{"compound": "Co3 Si1", "space_group": "P6₃/mmc", "system": "Fe_{Co}, 1 in 18", "method": "GGA-PBEsol", "average DOS within approximately ±0.4 eV of the Fermi level [states/eV per atom]": 1.302, "spin polarization ratio near the Fermi energy [%]": -4.81, "cell spin magnetic moment [μ_B]": 3.204, "highest spin moment of any atom [μ_B]": 1.795}
{"compound": "Se1 Ta2", "space_group": "P4/nmm", "system": "Te_{Se}, 1 in 8", "method": "r2SCAN+rVV10", "average DOS within approximately ±0.4 eV of the Fermi level [states/eV per atom]": 0.521}
{"compound": "Ta8C5", "space_group": "R-3m", "system": "neutral C vacancy (site 3 of 3), 26-atom cell", "method": "GGA-PBE", "average DOS within approximately ±0.4 eV of the Fermi level [states/eV per atom]": 0.519}
{"compound": "TiMn2", "space_group": "P63/mmc", "method": "TPSS", "average DOS within approximately ±0.4 eV of the Fermi level [states/eV per atom]": 1.282}
{"compound": "Ga2 N1 P1", "space_group": "P3m1", "system": "Vac_{Ga}⁰ (next to 1 N), 36-atom cell", "method": "LDA", "average DOS within approximately ±0.4 eV of the Fermi level [states/eV per atom]": 0.127}
{"compound": "MnAl6", "space_group": "Cmcm", "system": "Ru substituting for Mn, 1 in 4", "method": "GGA-PBEsol", "average DOS within approximately ±0.4 eV of the Fermi level [states/eV per atom]": 0.303}
{"compound": "Be1 Co1", "space_group": "Pm3̄m", "method": "TPSS", "average DOS within approximately ±0.4 eV of the Fermi level [states/eV per atom]": 0.874, "spin polarization ratio near the Fermi energy [%]": -40.04, "highest spin moment of any atom [μ_B]": 0.348}
{"compound": "NbWMo", "space_group": "P3m1", "system": "neutral W-on-Nb antisite, 27-atom cell", "method": "r²SCAN", "average DOS within approximately ±0.4 eV of the Fermi level [states/eV per atom]": 0.444}